{"compound": "PdNi5", "space_group": "P-6m2", "system": "(11-20) surface, 5.1 Å film", "method": "DFT (r2SCAN)", "average DOS within approximately ±0.2 eV of the Fermi level [states/eV per atom]": 0.912, "spin polarisation of the electronic states near the Fermi level [%]": -64.41, "maximum local spin moment [μ_B]": 1.018}
{"compound": "Cd8S3Se5", "space_group": "P3m1", "system": "As substituting for Se (site 2 of 5), 1 in 15", "method": "DFT (r2SCAN)", "ΔE_sub [eV]": 2.26}
{"compound": "O3 Sn1 Ti1(010) surface", "space_group": "P21/m", "system": "d_slab = 5.6 Å", "method": "DFT (PBEsol)", "IP [eV]": 5.36}
{"compound": "C3 Mo1 Si1 Ti1", "space_group": "P3m1", "system": "neutral titanium monovacancy (V_Ti) (site 2 of 2), simulation box of 48 atoms", "method": "HSE12s", "average DOS within approximately ±0.4 eV of the Fermi level [states/eV per atom]": 0.184}